With DFT (PBE), we obtain for the (001) surface of Ag (Fm-3m) (12.4 Å film) an average distance from each atom to its closest neighbor of 2.912 Å, a geometric slab thickness excluding atomic radii of 10.29 Å and a shortest interatomic distance d_min of 2.903 Å.
With DFT (PBE), we obtain for a neutral Zr-on-Ti antisite defect in ZrTiGe2Si2 (F222) (relative to the pure elements, supercell of 36 atoms) a ΔE_f of -0.33 eV.
Calculations on a neutral Ni vacancy (site 1 of 3) in Ti4PtNi3Si4 (Pm) (24-atom simulation cell) with r2SCAN meta-GGA yield an average outward relaxation of the first-neighbor shell around the defect of -0.129 Å and a largest displacement magnitude among host-lattice atoms of 0.149 Å.
Calculations on Pb2TeSe (P4/mmm) with GFN1-xTB (tight binding) yield a cell volume per atom of 28.2 Å³/atom.
Calculations on Hf7ZrC8 (C2/m) with DFT-LDA yield an electronic density of states near the Fermi level (within about 0.4 eV) of 0.147 states/eV per atom.
With DFT-LDA, we obtain for a 2D form of Ti5AlI2 (I4/mmm) (2L) an electron work function of 3.91 eV.
Calculations on the (110) surface of Ta2CuAl (Pmmm) (4.6 Å film) with DFT (PBE) yield an electron work function of 4.68 eV.
Calculations on Sc3Ga2AlN6 (Cm) with B3LYP yield a calculated band-gap energy of 4.41 eV.